Computed values

According to rev-vdW-DF2, AlHF<sub>2</sub> adsorbed on the Mo (110) facet (remark: a bond is so stretched that an adsorbate may be little more than its pieces) has a smallest bond length between Al of the adsorbate and Mo of the surface of 2.67 Å, a smallest bond length between F of the adsorbate and Mo of the surface of 2.26 Å, a smallest bond length between H of the adsorbate and Mo of the surface of 1.86 Å and a maximum Al–F bond distance in the adsorbate of 1.76 Å.
According to spin-polarized r2SCAN+rVV10 on geometries relaxed without spin, a shorted SrIrO<sub>3</sub>(001)/BaTiO<sub>3</sub>(001)/SrIrO<sub>3</sub>(001) MFM stack (tetragonal P4mm ferroelectric, SrO electrode termination) (17 cation layers, TiO<sub>2</sub>-terminated, cubic perovskite SrIrO<sub>3</sub> strained to match the film, abrupt interfaces, single domain) (remark: the same calculation in HSE06 missed its lab check) has an n-type Schottky barrier with polarisation pointing away from the interface of 1.02 eV, an electron SBH at the interface on the head side of the polarization vector of 0.39 eV, a hole SBH at the interface on the tail side of the polarization vector of 1.19 eV and a φ<sub>Bp</sub> at the interface where P points from the film into the electrode of 1.82 eV.
At the r2SCAN level, As on N's site at the threading edge (a-type) dislocation in GaN (space group P63mc) (Burgers vector 1/3⟨11-20⟩, line along [0001], glide plane (1-100), core structure: 5/7 ring, one defect per 10.4 Å of line) (remark: this method missed its lab check in Si) shows a segregation energy to the dislocation with E<sub>F</sub> at VBM + 1.14 eV, sign chosen so that positive means attraction of 3.04 eV and a segregation energy to the dislocation with E<sub>F</sub> at VBM + 1.99 eV, sign chosen so that positive means attraction of 2.63 eV.
At the RPBE level, the Si adatom on a CuAl<sub>2</sub>-type Ta<sub>2</sub>Si(101) surface terminated by both Si and Ta atoms (non-reconstructed surface, lowest-γ termination) (remark: not checked against measurements; this ideal face wouldn't be stable in equilibrium) shows a 300 °C effective formation energy referred to the bulk crystal at stoichiometry of -1.35 eV.
According to RPBE//rev-vdW-DF2, NH<sub>2</sub>NH* on NH-precovered Ir(111), 7.8 NH nm⁻² (slab cell with a surface area of 1.03 nm²) (remark: the same calculation in rev-vdW-DF2 missed its lab check on clean surfaces; the layer rearranges into a higher form than its reference, and a lower one may exist) has a formation energy ΔE<sub>f</sub> with respect to gaseous NH<sub>3</sub> and H<sub>2</sub> of 2.75 eV and an E<sub>ads</sub> − E<sub>ads</sub>(clean surface), positive if weaker of 1.34 eV.
At the r2SCAN on r2SCAN+rVV10 geometries level, a free-standing (111) film of 4 cation layers cut from polar orthorhombic (Pca21) HfO2 (polar axis c, with 4 H2O taken up on each face and 1 × (H⁺ taken off on the positive face and H⁺ added on the negative face) per 45 Å² cell) (remark: not checked against measurements; some molecules are loosely bound and turn easily; sensitive to the arrangement of H) shows a difference in vacuum energy level, positively poled face minus negatively poled face of 0.94 eV.
At the scalar-relativistic PBE0 level, the isolated neutral Ti–Cr diatomic system (lowest state identified, atoms colliding head-on, vs. initial relative kinetic energy) (remark: not checked against measurements) shows a r<sub>min</sub>(E = 1 eV) of 1.567 Å, a r<sub>min</sub>(E = 3 eV) of 1.441 Å, a r<sub>min</sub>(E = 10 eV) of 1.281 Å, a r<sub>min</sub>(E = 30 eV) of 1.103 Å, a r<sub>min</sub>(E = 100 eV) of 0.881 Å and a r<sub>min</sub>(E = 300 eV) of 0.690 Å.
At the optB88-vdW//r2SCAN+rVV10 level, an inhibitor layer of butyltrihydroxysilane (bound by Si(nBu)(OH)3 + H* → SiC4H11O2* + H2O) on a-SiO<sub>2</sub> with an OH site density of 4.1 sites/nm² (in-plane cell area 1.45 nm²) (remark: r2SCAN+rVV10 missed its lab check on layers' densities and losses; one patch of a glass that a learned potential made; the slab has a lower form) shows a reaction energy per added molecule from 0 to 0.7 per nm² of -1.16 eV, a reaction energy per added molecule from 0.7 to 1.4 per nm² of -0.95 eV, a reaction energy per added molecule from 1.4 to 2.1 per nm² of -0.95 eV, a reaction energy per added molecule from 2.1 to 2.8 per nm² of -0.93 eV and a reaction energy per added molecule from 2.8 to 3.4 per nm² of -0.55 eV.
According to rev-vdW-DF2, RhCl(PF₃)₂ on Rh(111) with 5.1 preadsorbed H atoms per nm² (1.57 nm² surface supercell) (remark: this method missed its lab check on clean surfaces; it may split as it lands) has an E<sub>ad</sub> (negative = bound) of -3.26 eV and an E<sub>ads</sub> − E<sub>ads</sub>(clean surface), positive if weaker of 0.07 eV.
According to optB86b-vdW on r2SCAN geometries, Nb diffusion by exchange with a vacancy in Al<sub>3</sub>Sc (scandium trialuminide) (space group Pm-3m) (on the Al sublattice, in a pair with one Al vacancy) (remark: the same calculation in r2SCAN missed its lab check; sensitive to the numerical settings) has an activation energy for diffusion with a frozen-in vacancy concentration of 1.18 eV.
According to r2SCAN, N on O's site next to Sr on Hf's site in HfZrO4 (space group Pc) (polar orthorhombic phase, Hf and Zr in alternate (001) planes, charge 0, at a 3-fold site of O, C1 symmetry, atom: the defect's N, with 1 O, 1 Hf, 1 Zr and 1 Sr as neighbours) has an Einstein frequency along the stiffest axis (all other atoms fixed) of 772 cm^-1, a single-atom vibrational frequency along the axis of intermediate stiffness with all other atoms frozen of 606 cm^-1 and a single-atom vibrational frequency in the softest direction with all other atoms frozen of 343 cm^-1.
According to rev-vdW-DF2, SiH<sub>3</sub>SiH<sub>2</sub> on O-precovered Ru(0001) (11.8 O/nm²) (slab cell with a surface area of 1.02 nm²) (remark: this method missed its lab check on clean surfaces) has a formation energy ΔE<sub>f</sub> with respect to gaseous SiH<sub>4</sub> and H<sub>2</sub> of -0.97 eV.
At the ωB97M-V without VV10//ωB97X-D3(BJ) level, gaseous Ta(NH2) (name: amidotantalum) shows a molecular dipole moment of 0.78 D.
According to r2SCAN+rVV10, TiO<sub>2</sub> in the rutile structure with Pb on 1 of the Ti sites and 1 O site left vacant in 16 formula units (lowest-energy arrangement identified, zero stress, space group Cm (No. 8), axes of the ideal rutile cell with a ≤ b) (remark: this method missed its lab check; the rutile cell is partly reconstructed; the rutile cell can't hold a distortion that may lower it; the cell is polar, so this may be a frozen ferroelectric's response; undoped rutile TiO2 comes out much too soft) has a soft-mode frequency along the a axis of 163 cm^-1, a soft-mode frequency (E ∥ b) of 163 cm^-1, a soft-mode frequency along the c axis of 60 cm^-1, a soft-mode share of the a-axis lattice permittivity of 0.35, a Δε<sub>soft</sub>/ε<sub>ion</sub> along b of 0.35 and a c-axis soft-mode contribution normalized to the c-axis ionic dielectric constant of 0.48.
At the B2GP-PLYP-D3(BJ)//ωB97X-D3(BJ) level, the gas-phase dissociative electron attachment e⁻ + InMePh → InMe⁻ + Ph (remark: not checked against measurements) shows a reaction threshold energy from thermochemistry at 0 K of 1.47 eV.
At the r2SCAN level, an In atom (bonded to 5 O; 3.53 Å from the defect) at interstitial H (charge +1; as a hydroxyl; nearest metals In at 2.5 Å, In at 2.6 Å, In at 2.7 Å, Zn at 2.9 Å and Ga at 3.2 Å) in low-density a-InGaZnO<sub>4</sub> model with ρ = 4.75 g·cm⁻³ (remark: such values missed their lab check, which had only other elements; a learned potential made the glass) shows a nuclear quadrupole interaction constant C_Q(¹¹⁵In) of -284 MHz and an electric field gradient asymmetry parameter of 0.24.
According to r2SCAN+rVV10, the reaction MoO2Cl2 → MoO2Cl* + Cl* (dissociative adsorption) on bare Ge(100), with buckled dimers (p(2×2)) (1.28 nm² cell) (remark: not checked against measurements) has a precursor-state adsorption energy before reaction (negative = bound) of -1.53 eV, a reaction energy ΔE, separated reactants → product of -1.90 eV and an E<sub>rxn</sub> at the most stable site found (product vs. separated reactants) of -2.07 eV.
According to RPBE//rev-vdW-DF2, the reaction Al(C2H5)* + H* → Al* + C2H6* on Al-terminated γ-TiAl(110) has an E<sub>TS</sub> − E<sub>IS</sub>, with the reactants adsorbed separately as the initial state of 2.11 eV.
According to a collision-limit estimate on ωB97M(2)//PBE0-D3(BJ), the gas-phase reaction YCp2(SiH3) → YCp2 + SiH3 (remark: not checked against measurements) has a log10 of the upper limit to the high-pressure-limit rate constant (s⁻¹) at 200 °C of -12.4, a log10 of the upper limit to the high-pressure-limit rate constant (s⁻¹) at 300 °C of -7.2 and a log10 of the upper limit to the high-pressure-limit rate constant (s⁻¹) at 400 °C of -3.6.
According to HSE06 (partly with r2SCAN force constants) + T-matrix and Boltzmann transport, Co<sub>C</sub> in 4H-silicon carbide (4H structure, cobalt relaxes away from the quasi-cubic carbon site to resemble an interstitial next to a vacancy, net charge -1, 1 × 10^20 defects/cm^3, ignoring scattering by free carriers, mean over all directions) (remark: the same calculation in r2SCAN missed its lab check on dopants that give free carriers; from a small supercell, whose images affect the defect strongly) has a lattice thermal conductivity κ<sub>L</sub> at 300 K in the mass-only approximation for defect scattering of 243 W m⁻¹ K⁻¹.
At the PBE0-D3(BJ) level, the gas-phase reaction CoCp(CO)(thf) → CoCp(thf) + CO (thf: tetrahydrofuran) (remark: this method missed its lab check; the functionals disagree widely; a ground state's spin is unsure) shows a bond dissociation energy at 298 K (as an enthalpy) of 144.9 kJ/mol and a ΔS of reaction at T = 298 K and p = 1 bar of 155 J/(mol K).
According to LAK + Boltzmann transport with a constant mean free path, La<sub>5</sub>B<sub>2</sub>N<sub>6</sub> (space group C2/m) (r2SCAN-optimized geometry with lattice parameters b < c < a) (remark: the same calculation in r2SCAN missed its lab check; so anisotropic that a polycrystal's value can lie far from the mean) has a single-band carrier concentration at 295 K from the absolute value of the mean R<sub>H</sub> of 0.247 ×10²² cm⁻³ and a μ<sub>Hall</sub>/ℓ (T = 295 K, MFP ℓ in nm) of 3.65 cm2/V·s.
At the r2SCAN-D4//ωB97X-D3(BJ) level, the gas-phase dissociation AlCl2(NEt2) → AlCl(NEt2) + Cl (remark: not checked against measurements) shows a bond dissociation energy at 0 K of 4.99 eV.
At the r2SCAN-D4//ωB97X-D3(BJ) level, the gas-phase dissociative electron attachment e⁻ + TaCl(OH) → Ta(OH)⁻ + Cl (remark: not checked against measurements; a ground state's spin is unsure) shows a reaction threshold energy from thermochemistry at 0 K of 4.86 eV.